DFT results

Q: What does HSE06 give for RbIn(OH)4 [I-4, no. 82]?
A: The calculated least direct gap is 5.02 eV.

Q: What does r2SCAN give for KBi2CuS4 [R3m, no. 160]?
A: The net magnetic moment is 0.0 μB/atom.

Q: What does r2SCAN, harmonic give for KScCl2F2 [P4/mmm, no. 123]?
A: The lowest optical phonon at Γ (negative if imaginary) by r2SCAN is 68 cm⁻¹, the highest phonon at Γ without the LO shift by r2SCAN is 467 cm⁻¹, the lowest phonon among the waves that double the cell (negative if imaginary) by r2SCAN is -38 cm⁻¹, the most imaginary phonon (negative, or 0 if there is none) by r2SCAN is -38 cm⁻¹ and the top of the phonon spectrum by r2SCAN is 609 cm⁻¹.

Task: estimate the r2SCAN+rVV10 result for defect chalcopyrite cadmium aluminum selenide [I-4, no. 82].
Answer: density 4.48 g/cm³, energy above competing phases -23 meV/atom and cohesive energy 3.76 eV/atom
Experiment gives CdAl2Se4 (I-4) a density of 4.5 g/cm³ (tetragonal, chalcopyrite type).

Task: estimate the r2SCAN result for NpAg2Au2 [C2/m, no. 12].
Answer: largest atomic moment 3.76 μB, magnetisation 0.00 T, size of the spin polarisation at Fermi level 0.0 % and lead of parallel spins over the best other order -17.6 meV per magnetic atom

Task: estimate the PBE result for the HO-Si(NH)(O)-CH2-Si-H dimer structure (ε = −1%).
Answer: strain and crowding energy 1.28 eV per dimer and ionisation energy 4.22 eV

Q: What does HSE06 give for Cs2PdF4 [I4/mmm, no. 139]?
A: The calculated band gap is 4.6 eV.

Q: What does an optimally tuned hybrid with spin-orbit coupling give for V2O3(SeO4)2 [C2/c, no. 15]?
A: The calculated band gap is 4.7 eV.

Task: estimate the r2SCAN result for LiPdZn [Cmmm, no. 65].
Answer: volume 14 Å³/atom

Task: estimate the r2SCAN result for Rh2SnGe [Pmmn, no. 59] (non-spin-polarized).
Answer: formation energy -0.5 eV/atom

Task: estimate the PBE bands matched to HSE06, with golden-rule ionisation and PBE phonon scattering in an energy-diffusion equation result for a 0.6 µm, 1×10¹⁵ cm⁻³ doped Al3GaAs4 layer.
Answer: field at which holes ionise 10⁴ times per cm 0.469 MV/cm

Q: What does r2SCAN+rVV10 give for HgCd2F6 [I4/mmm, no. 139]?
A: The net magnetic moment is 0.0 μB/atom.

Q: What does PBEsol give for Si: silicon with 2 C, 1 N and 1 H added, and 1 Si removed, structure e2b43f?
A: The energy from the start is -0.58 eV.

Task: estimate the r2SCAN result for Nd3ScTi4O14 [R-3m, no. 166].
Answer: formation energy -3.5 eV/atom

Task: estimate the RPBE result for the (1 0 0) PrRh2P2 surface [P4/nmm, no. 129].
Answer: adsorption energy of H by RPBE -0.36 eV, adsorption energy of CH3 by RPBE 0.67 eV and adsorption energy of H less that of CH3 by RPBE -1.04 eV

Task: estimate the r2SCAN+rVV10 result for K2HfTeO6 [Fm-3m, no. 225].
Answer: volume 13 Å³/atom

Q: What does HSE06 give for AgIO4 [I41/a]?
A: The calculated band gap is 1.5 eV.
Experiment gives AgIO4 (I41/a) a band gap of 1.69 eV (direct).

Task: estimate the r2SCAN result for Ba2La2Al8H [Pmm2, no. 25] (non-spin-polarized).
Answer: volume 26 Å³/atom

Task: estimate the r2SCAN result for KNaTiO3 [C2/c, no. 15].
Answer: calculated band gap 4.2 eV

Task: estimate the r2SCAN+rVV10 result for KCd4P3 [P4/mmm, no. 123].
Answer: formation energy -0.2 eV/atom

Q: What does r2SCAN give for the (1 0 0) aluminum oxyfluoride surface [P2_1/c, no. 14]?
A: The surface energy is 0.7 J/m2.

Task: estimate the r2SCAN+rVV10 result for the (0 0 1) Cs2Ru3Ir3P5 surface [I-4m2, no. 119].
Answer: surface energy 0.5 J/m2

Q: What does PBE give for Lu2Os [I4/mcm, no. 140]?
A: The net magnetic moment is 0.0 μB/atom.

Task: estimate the PBE0 result for Sc3AlO6 [R-3, no. 148].
Answer: formation energy -3.6 eV/atom